First-principles data

When NbAs2 (niobium arsenide) (C2/m) (relaxed from C2) is calculated with MACE-MPA-0 (machine-learned potential), the θD from elastic constants is 402.7 K.
We ran DFT-HSE06 on WAs (tungsten arsenide) (Pnma) and found that its θD from elastic constants is 354.6 K.
We ran DFT-PBEsol on SrO3 (strontium oxide) (P-421m) and found that its θD from elastic constants is 450.2 K.
When BaZnIn intermetallic (P-6m2) is calculated with PET-OMAD-S (machine-learned potential), the θD from elastic constants is 172.1 K.
When Heusler Ru2MnSb is calculated with DFT-PBEsol, the θD from elastic constants is 419.8 K.
In experiments on Cu (Fm-3m), the Debye temperature is 320 K (calorimetric). We ran DFT (LDA) on hcp Cu (P63/mmc) and found that its θD from elastic constants is 401.3 K.
We ran N12 on CdZnTe2 (P4/mmm) and found that its θD from elastic constants is 188.3 K.
We ran DFT-PBEsol on Zr2CdAl intermetallic (P4/mmm) and found that its θD from elastic constants is 315.4 K.
We ran DFT-PBEsol on Pd2ZrPb3 intermetallic (Fmm2) and found that its θD from elastic constants is 165.8 K.
When BaSrCuO2F2 (Cmcm) is calculated with DFT-PBEsol, the θD from elastic constants is 369.8 K.
When NiPtSi2 (nickel platinum silicide) (Pmc21) (constrained to the IrPtSi2 lattice) is calculated with DFT-PBEsol, the θD from elastic constants is 377.0 K.
We ran DFT-r2SCAN on Hf4C3O (Cmmm) and found that its θD from elastic constants is 534.2 K.
We ran MACE-MPA-0 (machine-learned potential) on CrRh2Pb intermetallic (I4/mmm) and found that its θD from elastic constants is 259.4 K.
When Sc2GaAlN4 (I-4) is calculated with DFT-PBEsol, the θD from elastic constants is 538.0 K.
When Rh4CoNiAl6 intermetallic (C2/m) is calculated with DFT-r2SCAN, the θD from elastic constants is 484.1 K.
We ran DFT-r2SCAN on TaMo intermetallic (C2/m) and found that its θD from elastic constants is 340.3 K.
When PuIn3 intermetallic (Pm-3m) is calculated with DFT (LDA) (remark: not the ground state), the θD from elastic constants is 237.3 K.
When Ru4Zr2HfGe2Si2 (Immm) is calculated with DFT-r2SCAN, the θD from elastic constants is 409.8 K.
When Ta6Te (C2/c) is calculated with DFT-r2SCAN, the θD from elastic constants is 224.5 K.
We ran rev-vdW-DF2 on SnHfS2Te2 (Imma) and found that its θD from elastic constants is 184.6 K.
We ran DFT-PBEsol on NaRhSe2 (sodium rhodium selenide) (R-3m) and found that its θD from elastic constants is 267.4 K.
When Na2MnF6 (sodium manganese fluoride) (C2/m) (constrained to the Ag2MnF6 lattice) is calculated with DFT-PBEsol, the θD from elastic constants is 310.2 K.
We ran PET-OMat-S (machine-learned potential) on Cu2InSn intermetallic (Pmc21) and found that its θD from elastic constants is 214.0 K.
When CsRbBr2F4 (R-3m) is calculated with DFT (LDA) (remark: doubtful: it relaxed to a cell whose proportions differ from the given one's by over 8%), the θD from elastic constants is 225.5 K.